r2SCAN+rVV10 run on antipolar orthorhombic (Pbca) HfO2 with Sr on 6.25% of the cation sites and Nb on 12.5% of the cation sites, stress-free, one quasi-random Hf26Nb4Sr2O64 cell (remark: not checked against measurements) finished: calculated E_gap (counting any defect levels) = 2.79 eV
DD-r2SCAN run on bixbyite indium oxide, substitutional arsenic on the oxygen site (As_{O}), total magnetic moment 1 μB for q = +4 and 0 μB for q = +3 (remark: it has rearranged away from the named sites; one charge is never the lowest (negative U); the host also self-traps holes; such values missed their lab check) finished: vertical transition energy for radiative hole capture, initial charge state +3 = 0.93 eV, Franck-Condon photoionization energy for hole release from charge +4 = 2.98 eV
PBEsol run on otherwise H-terminated Si(110), band of the bend of SiH bonded to three Si (4 modes per cell) beside the reacting site before the step AsH3(g) → AsH2* + H* (at two bonded surface atoms (bare Si and bare Si)), simulation cell of 1.3 nm² finished: intensity-weighted centroid of the harmonic frequencies = 590 cm^-1
HSE06 run on Si dangling bond (backed by two Si and one O) with added H near the interface of SiO2 on Si(001) under 1.5% biaxial tension, z = 0.8 Å into Si, with z = 0 at interface 2 (remark: one site in one model; a lower structure may be missing; this method missed its lab check) finished: binding energy with respect to atomic H (positive = exothermic binding), q = 0 → 0 = 3.36 eV, binding energy Eb with respect to a free H atom (EF at the Si VBM, Eb > 0 if bound) = 2.91 eV, Eb vs. free H atom (EF at Si midgap, positive if bound) = 3.35 eV, H detachment energy to a free atom (electron chemical potential at the Si conduction band bottom, positive if bound) = 3.36 eV
r2SCAN+rVV10 run on single Ag adatom on bare rutile TiO2(110) (remark: may depend on the cell and k-mesh; depends on the slab's thickness) finished: nearest O neighbor distance in the transition-state geometry of the most favorable hop = 2.21 angstrom, zTS − z_top(clean) for the lowest-barrier hop = 1.63 angstrom, atoms-in-molecules (AIM) charge at the saddle point of the minimum-barrier hop = 0.73 e, abs(ms) of the adatom from Hirshfeld partitioning, saddle point of the lowest-barrier hop = 0.00 μB
harmonic transition-state theory on optB88-vdW//rev-vdW-DF2 run on surface reaction HCOOH_ads → CHOH_ads + O_ads on Mo(110) with 1.7 × 10¹⁴ cm⁻² of preadsorbed (CH₃)₃CN, A = 1.75 nm² (remark: the same calculation in rev-vdW-DF2 missed its lab check on clean surfaces' barriers; any barrier to entering the layer is left out) finished: log10(reaction probability per collision from the gas) at 300 °C, site blocking by the layer ignored = 0.0
PBEsol run on a-InGaZnO₄ with 6.9 surface OH sites per nm², band of the antisymmetric Ga-C stretch of CH3 bonded to Ga (one mode per cell) at the reacting site before the step O-GaMe2* + H2O → O-GaMe(OH)* + CH4 (earlier: GaMe3 binds at O-H and loses Me as CH4), simulation cell of 1.2 nm² (remark: not checked against measurements; one small patch, and a learned potential made the glass; noisy force constants) finished: absolute IR intensity A per cell (E-field perpendicular to the surface) = 1.1 km/mol
G0W0@ωB97X-D3(BJ)//ωB97X-D3(BJ) run on gaseous Al(SH)3, name: tris(sulfanyl)aluminium finished: ionisation energy of occupied level 1, counted from the highest, degenerate levels grouped = 10.2 eV
PW6B95-D3(BJ)//ωB97X-D3(BJ) run on initial complex of HfH₂Cl₂ with BH₃ on the gas-phase ligand-exchange pathway to HfH₃Cl + BH₂Cl, singlet spin state (remark: not checked against measurements) finished: enthalpy at 298 K with respect to the infinitely separated reactants = -237.7 kJ mol⁻¹
r2SCAN ΔSCF run on In-Ga-O in the amorphous phase (In:Ga at. ratio 3:1), O atom (of a hydroxyl; neighbours Ga at 1.95 Å (which has 6 O), In at 2.18 Å (6 O); H at 0.984 Å; 0.98 Å from the defect) at two interstitial H from a split H2 (charge 0; as one H on metal and a hydroxyl; the metals nearest to either H are In at 1.9 Å, In at 2.4 Å, Ga at 2.4 Å, In at 2.5 Å and In at 2.9 Å) (remark: a learned potential made the glass) finished: O 1s core-level binding energy shift relative to the O average in the defect-free film = 1.16 eV
rev-vdW-DF2 run on AlI3 adsorbed on Al-terminated Al3Ta(110) precovered with 8.6 CH3 per nm², 1.4 nm² cell (remark: the layer has a lower arrangement that the search missed) finished: longest intra-adsorbate Al-I bond length = 2.54 angstrom
RPBE ΔSCF on r2SCAN+rVV10 geometries run on clean Rh(111), surface Rh atom (bonded to 9 Rh, and to W of the adsorbate; 0.2 Å above the adsorbate-free surface's top heavy atom) beside the adsorbed product of the step WF5* → WF4* + F* (earlier: WF6 dissociates at its bond to F), surface coverage 1.01 nm⁻² (remark: its lab check passed, but had no case like this; the product may have lower forms) finished: BE(Rh 3d5/2) relative to the Fermi edge with single-line experimental calibration = 307.81 eV, rhodium 3d5/2 core-electron binding energy shift (ΔCEBE) from the same level in the substrate = 0.59 eV
DD-RSH-CAM run on Al₃GaP₄ in P4̄3m, substitutional niobium on the aluminum site (Nb_{Al}), ordered phase of the alloy finished: nearest-neighbour distance dNN of Nb (neighbour: P), charge +2 = 2.39 angstrom, niobium displacement from the lattice site in the +2 charge state = 0.01 angstrom, nearest-neighbour distance dNN of Nb (neighbour: P), charge +1 = 2.42 angstrom, niobium displacement from the lattice site in the +1 charge state = 0.02 angstrom, nearest-neighbour distance dNN of Nb (neighbour: P), charge 0 = 2.45 angstrom, niobium displacement from the lattice site in the 0 charge state = 0.01 angstrom
r2SCAN+rVV10 run on zirconium disulfide in P3̄m1, 1T phase, slip plane (0001), shear direction [11̄00], remaining stresses relaxed to zero (remark: the indices depend on the axes' setting, which may be turned 180° about c from the usual one) finished: shortest Zr–S bond length at peak stress among bonds present in the unstrained crystal = 2.57 angstrom, max. Zr-S interatomic distance at max. stress (zero-strain neighbor list) = 2.57 angstrom
DD-PBE0 on HSE06 geometries run on HfZrO4 in Pc, La on Hf's site next to Y on Hf's site, polar orthorhombic phase, Hf and Zr in alternate (001) planes, charge -1, spin 1/2, about C1 symmetry, nucleus: Y with 8 O at 2.15 to 2.94 Å, part of the defect, 2.22 Å from the atom with the most spin (remark: this charge is never the stable one) finished: atomic spin population (Voronoi partitioning) = -0.006 electrons
PBEsol run on α-cristobalite SiO2(101) with 4.9 single silanols per nm², band of the antisymmetric C-H stretch of CH3 bonded to C (6 modes per cell) at the reacting site after the step O-HfCl3* + tBuOH → O-HfCl2(OtBu)* + HCl (earlier: HfCl4 binds at O-H and loses Cl as HCl), 1.6 nm² cell (remark: such values missed their lab check in r2SCAN+rVV10; the product may have lower forms) finished: intensity-weighted centroid of the harmonic frequencies = 3031 cm^-1
ωB97M-V//ωB97X-D3(BJ) run on the reactant complex of the gas-phase abstraction Sc(Me-amd)Cp2 + OH → Sc(CH3NC(CH3)NCH2)Cp2 + H2O, doublet; Me-amd: N,N'-dimethylacetamidinate (remark: not checked against measurements) finished: enthalpy at 298 K with respect to the infinitely separated reactants = -137.9 kJ mol⁻¹
HSE06 on r2SCAN geometries run on germanium in Fd3̄m, Ti interstitial at the Lomer dislocation, Burgers vector 1/2⟨110⟩, line along ⟨110⟩, glide plane (001), core structure: 5/7 ring, one defect per 16.1 Å of line (remark: the same calculation in r2SCAN missed its lab check in Si; may be much too strong, as the cell's other dislocations add to the shear; an electronic state is unsure; the crystal between the cell's cores is strongly sheared) finished: defect–dislocation binding energy (>0 attractive), Fermi level 12% up the band gap, core charge +1, bulk charge +2 = 0.44 eV, Eb to the dislocation (q = +1, Eb > 0 attractive) = 0.52 eV
r²SCAN run on substitutionally Al-doped MgZnO₂ (Pmc21, 12.5% of Zn sites, 2.6×10²¹ cm⁻³), ordered alloy, neutral dopants in a periodic supercell, undoped r2SCAN lattice parameters, without SOC (remark: not checked against measurements) finished: dopant-induced VB edge shift (host-core reference) = -0.093 eV, fraction of spectral weight preserved at the valence band edge = 78 %, aluminum character of the valence band edge = 0.1 %, host-core-aligned shift of the conduction band minimum (CBM) with doping = -0.095 eV, Bloch character retained by the conduction band edge = 99 %, Al contribution to the conduction band minimum = 2.3 %
r2SCAN+rVV10 run on Si₃N₄ (amorphous, surface NH₂: 4.3 nm⁻², surface NH: 4.3 nm⁻²), etch step (*N)2SiF2 + HF(g) + HF(g) → (*N)SiF3 + *NH + HF(g) (HF breaking the Si-N back bond, with a second HF as the proton's relay; once the site has reacted with 1 HF), cleavage of the 1.73 Å bond of the Si initially coordinated by F at 1.59 and 1.61 Å and N at 1.73 and 1.75 Å, cell area 1.16 nm² (remark: its edge-sharing tetrahedra may be unusually reactive; one patch of a glass that a learned potential made; one site of one small amorphous model; the surface is metastable, as it has a lower form) finished: zero-point vibrational energy (ZPVE) correction to the reaction energy, with reactants and products at infinite separation = 0.13 eV
r²SCAN run on amorphous In-Ga-Zn oxide (In:Ga:Zn = 5:1:3), O atom (bonded to 3 In and 1 Zn; 3.28 Å from the defect) at an O vacancy holding one H (charge +1; as H on metal; the missing O was bonded to 2 In and 2 Zn; nearest metals Zn at 1.8 Å, In at 2.2 Å, In at 2.2 Å, Zn at 2.9 Å and Zn at 3.5 Å) (remark: such values missed their lab check; a learned potential made the glass) finished: ¹⁷O quadrupole coupling constant (C_Q) = 3.07 MHz, quadrupolar asymmetry = 0.37
BEEF-vdW on rescaled rev-vdW-DF2 geometries run on Nb in place of one Si atom 3.1 Å below the Ni-terminated δ-Ni2Si(100) surface, axes b < a < c (remark: the same calculation in rev-vdW-DF2 missed its lab check on pure metals; reference state: metastable, as a structure with a displaced host atom lies lower) finished: segregation energy relative to the equivalent site 3.5 Å below the surface (negative if this site is favored) = -0.07 eV
r2SCAN ΔSCF on r2SCAN+rVV10 geometries run on hydroxylated α-Al2O3(0001), with 15.3 bridging OH per nm², C atom (in a molecule with no bond to the surface; bonded to 2 H and 2 C; one of 4 alike) of intact adsorbed HexSH, coverage 0.73 per nm² (remark: its lab check passed, but had no case like this) finished: C 1s binding energy (referenced to the vacuum level of the adsorbate-free surface, calibrated to one measured line) = 289.70 eV
PBEsol ΔSCF on r2SCAN+rVV10 geometries run on bare Cu(100), Cl atom (in ClH2Si; bonded to Si, and to Cu of the surface) of reacted SiH2Cl2 (split into ClH2Si (on Cu) and Cl (on Cu)), coverage 0.99 per nm² (remark: not checked against measurements; other products may be lower) finished: Cl 2p3/2 binding energy shift relative to Cl bonded to Si in gas-phase SiH₂Cl₂ (work function of the adsorbate-free surface added) = -2.57 eV